| Formula | Space group | System | Method | Remark | Result | lab value |
|---|---|---|---|---|---|---|
| Rb<sub>2</sub>Pb<sub>3</sub>Te<sub>5</sub> (rubidium lead telluride) | C2/m, No. 12 | lattice fixed to that of Rb<sub>2</sub>Ge<sub>3</sub>Te<sub>5</sub> | hybrid DFT (HSE06) | - | calculated minimum direct energy gap 0.444 eV | - |
| Ni<sub>4</sub>Ag<sub>5</sub>Cu intermetallic | P4/mmm, No. 123 | - | DFT (PBEsol) | - | magnetic moment 0.1 μ_B/atom | - |
| MnRh<sub>2</sub>In intermetallic | P4/mmm, No. 123 | - | DFT (PBEsol) | without LO-TO splitting | highest Γ-point phonon frequency 248 cm⁻¹ | - |
| LuLa5Sb6 | C2/m, #12 | - | PET-MAD-S 1.6 (machine-learned potential) | - | wavenumber of the lowest-lying optical phonon at the Brillouin zone centre (negative if imaginary) 52.12 cm⁻¹ | - |
| La2PtNi3 | R-3m | - | HISS | - | DOS near E<sub>F</sub> (about ±0.2 eV) 0.365 states/eV per atom; arithmetic mean of the Voigt and Reuss shear moduli 33.36 GPa; Young's modulus (Voigt–Reuss–Hill average) 91.54 GPa; elastic tensor component C<sub>11</sub> 170.3 GPa; elastic tensor component C<sub>12</sub> 95.59 GPa; elastic tensor component C<sub>13</sub> 94.94 GPa | - |
| MgGa intermetallic | C2/m, No. 12 | -0.8% [001] uniaxial strain | DFT (PBEsol) | - | DOS near E<sub>F</sub> (about ±0.2 eV) 0.369 states/eV per atom; average Fermi velocity 10.84 10⁵ m/s; strain energy 0.354 meV/atom; σ<sub>uniaxial</sub> (tensile > 0) -0.577 GPa | - |
| IrRhZnGa intermetallic | F-43m, No. 216 | - | DFT (r2SCAN) | without LO-TO splitting | highest Γ-point phonon frequency 215 cm⁻¹ | - |
| IrCo5Ag2 | Amm2 | +0.5% uniaxial strain along [001] | DFT (r2SCAN) | - | mean atomic volume 13 Å³/atom | - |
| Bi<sub>4</sub>Se<sub>7</sub>S | Cm, No. 8 | -1.6% [010] uniaxial strain | rev-vdW-DF2 | - | direction-averaged hole mass m<sub>h</sub> (harmonic mean) 0.235 m_0; strain energy 1.283 meV/atom; σ<sub>uniaxial</sub> (tensile > 0) -0.915 GPa | - |
| CsRbOsO<sub>4</sub> (cesium rubidium osmium oxide) | C2, No. 5 | - | hybrid DFT (HSE06) | - | energy per atom referenced to the I-4-ordered phase with 100% unlike pairs -0.282 meV/atom | - |
| Ru<sub>7</sub>Al intermetallic | Fm-3m, No. 225 | applied [110]–[001] shear of +4.5% | DFT (PBEsol) | doubtful | DOS near E<sub>F</sub> (about ±0.2 eV) 1.121 states/eV per atom; strain energy 15.77 meV/atom | - |
| Sr<sub>3</sub>As<sub>2</sub> (strontium arsenide) | Fdd2, No. 43 | - | optB86b-vdW | doubtful: it includes the strain energy of another functional's geometry | ΔE<sub>f</sub> -1.1 eV/atom | Sr3As2 (phase not stated): formation enthalpy -147.3 kcal/mol (298 K) |
| Ga3N2As | I-4m2 | - | DFT (PBEsol) | - | θ<sub>D</sub> from elastic constants 422.9 K | - |
| stannite ZnCu<sub>2</sub>SiTe<sub>4</sub> | I-42m, No. 121 | - | hybrid DFT (HSE06) | - | calculated VBM–CBM gap 1.0 eV | band gap 1.47 eV (tetragonal) |
| FrHgCu<sub>2</sub>S<sub>2</sub> (francium mercury copper sulfide) | C2/m, No. 12 | lattice fixed to that of FrAuCu<sub>2</sub>S<sub>2</sub> | DFT (PBEsol) | - | DOS near E<sub>F</sub> (about ±0.2 eV) 0.453 states/eV per atom; arithmetic mean of the Voigt and Reuss shear moduli 6.42 GPa; Young's modulus (Voigt–Reuss–Hill average) 16.93 GPa; Poisson's ratio (Voigt–Reuss–Hill average) 0.318; longitudinal sound speed in the polycrystalline material 1.988 km/s; transverse elastic wave velocity in the polycrystal 1.027 km/s | - |
| Ta<sub>2</sub>W<sub>2</sub>Co intermetallic | I4/mmm, No. 139 | - | DFT (PBEsol) | not the ground state | B<sub>0</sub> 248 GPa | - |